When monoclinic HfTiSe2Te2 (space group Cm, no. 8) is calculated with r2SCAN+D3(BJ), the average volume per atom is 26.5 Å³ per atom.
When rhombohedral InSc3N4 (space group R3m, no. 160) (+3.6% biaxial strain in the (0001) plane) is calculated with GGA-PBEsol (remark: doubtful: two programs disagree under PBEsol), the total energy per atom referenced to zero strain is 28.60 meV/atom.
When tetragonal Pd12CuSn3 (space group P4/mmm, no. 123) is calculated with MACE-MPA-0 (machine-learned potential), the arithmetic mean of the Voigt and Reuss shear moduli is 50.33 GPa, the VRH Young's modulus is 134.9 GPa, the C11 is 187.9 GPa, the C12 is 115.6 GPa, the C13 is 120.8 GPa and the C33 is 174.9 GPa.
When hexagonal Sc2PAs (space group P63/mmc, no. 194) is calculated with HSE, the calculated bandgap energy is 0.00 eV.